Al₃Ga₂P₃As₂ (Imm2)
functional: HSE06
calculated band gap: 2.13 eV

NiCu₂W (P4/mmm), on the lattice of WRu2Ni
functional: PBEsol+SOC
calculated band gap: 0.00 eV

ThZnN₂ (Pmmn)
functional: revTPSS
calculated band gap: 0.44 eV

In3Al2AsSb4 (R3m)
functional: HSE06
calculated band gap: 0.34 eV

TiS₂ (titanium disulphide) (P6₃mc), +0.8% biaxial strain in the (0001) plane
functional: HSE12
calculated band gap: 1.08 eV
experimental value: unstrained TiS2 (1T, P-3m1): band gap = 0.17 eV

KBaSc2O6 (P4/mmm)
functional: r²SCAN
calculated band gap: 0.00 eV

AgEuTeF (P4/nmm), on the lattice of EuAgSeF
functional: PBEsol+SOC
calculated band gap: 0.00 eV

TaNbSi2C4 (P3m1), -4.5% biaxial strain in the (10-10) plane
functional: HSE12s
calculated band gap: 0.00 eV

A15 Nb3Pt (Pm-3n)
functional: HSE12s
calculated band gap: 0.00 eV
experimental value: band gap = 0 eV (A15, a metal, no gap)

SnSiGe₂ (Fmm2), +3% biaxial strain in the (010) plane
functional: HSE06
calculated band gap: 0.00 eV

Nb₆SbAl (Pm3̄), on the lattice of Nb6WAl
functional: rev-vdW-DF2
calculated band gap: 0.00 eV

CaCs₂H₂F₂ (I4/mmm), at 1 GPa
functional: optB88-vdW
calculated band gap: 3.62 eV